Computed values

Q: What does LDA+SOC give for Ge2Ga2Se5 (P-3m1)?
A: The density of states N(E) averaged over approximately E_F ± 0.2 eV is 0.201 states/eV per atom.

Q: What does PBEsol give for RuMo2 (P-3m1)?
A: The density of states N(E) averaged over approximately E_F ± 0.2 eV is 1.311 states/eV per atom and the average v_F is 4.026 10⁵ m/s.

Q: What does HSE06 give for a sheet of CaSnF2I2?
A: The calculated lowest direct band-gap energy E_dir is 3.651 eV.

Task: estimate the PET-OMAD-S (machine-learned potential) result for Ta3Ge2Si (P-3m1) (remark: without LO-TO splitting).
Answer: maximum zone-center phonon frequency (no LO-TO splitting) 404 1/cm

Q: What does HSE06 give for FeCuCa2O4 (P4/mmm)?
A: The maximum atom-resolved spin moment is 3.556 μ_B.

Q: What does rev-vdW-DF2 give for GeBi4Te7 (P-3m1) (+3.6% axial strain along [11-20] at fixed cross-section)?
A: The hole effective mass m_h* harmonically averaged over directions is 0.110 m0, the E_strained − E_unstrained is 8.942 meV/atom and the axial stress under uniaxial loading (tensile positive) is 2.359 GPa.

Q: What does LAK give for VHfN2 (P4/mmm)?
A: The density of states N(E) averaged over approximately E_F ± 0.2 eV is 0.263 states/eV per atom, the average v_F is 6.034 10⁵ m/s, the spin polarization near E_F is 26.92 % and the maximum atom-resolved spin moment is 1.837 μ_B.

Q: What does SevenNet-l3i5 (machine-learned potential) give for Cu3BeO4 (P3m1)?
A: The elastic constant C44 is 12.76 GPa.

Q: What does SevenNet-l3i5 (machine-learned potential) give for TaNbP2 (Imm2)?
A: The modulus of rigidity (Hill average) is 98.47 GPa, the Young's modulus (Voigt–Reuss–Hill average) is 254.2 GPa, the VRH Poisson's ratio is 0.291, the longitudinal acoustic velocity (polycrystalline average) is 6.202 km s⁻¹, the polycrystalline shear wave velocity is 3.367 km s⁻¹ and the elastic Debye temperature θ_D is 443.4 K.

Q: What does HSE06@PBE give for Al4Ga2As3Sb3 (Cm) (+1.5% equibiaxial strain in (100))?
A: The calculated lowest direct band-gap energy E_dir is 0.970 eV.

Q: What does MS2 give for WNbO4 (I-4m2) (+2.4% (001) biaxial strain, out-of-plane dimension fixed)?
A: The calculated band gap is 0.00 eV.

Task: estimate the PBE+U result for Pb2Mn4O9F2 (C2/m).
Answer: net magnetization 0.71 μ_B/atom

Task: estimate the PBE result for tetranickel nitride (Ni4N) (P-43m) (+2% equibiaxial strain in (001)).
Answer: V/N 10.9 Å3/atom

Task: estimate the LDA result for Al2Co (Cmmm).
Answer: lattice constant a 4.114 angstrom, lattice parameter b 12.21 angstrom, c 2.922 angstrom, ρ 5.107 g/cm3, average nearest-neighbour interatomic distance 2.450 angstrom and shortest Co nearest-neighbour distance 2.432 angstrom

Q: What does r2SCAN give for SnTiPbSrO6 (Pmmm) (remark: doubtful)?
A: The conduction-band effective mass is 1.10 m0.

Task: estimate the MACE-MPA-0 (machine-learned potential) result for ordered Sn0.5Si0.5O2 (C2) (remark: without LO-TO splitting).
Answer: maximum zone-center phonon frequency (no LO-TO splitting) 1106 1/cm